First-principles data

Task: estimate the rev-vdW-DF2 result for a single Cu adatom on bare cubic TaN(100), distorted (remark: the same calculation in r2SCAN+rVV10 missed its lab check on barriers; a soft, vacancy-free slab, unlike the real crystal).
Answer: adatom migration barrier for hopping in the second most favorable direction 0.228 eV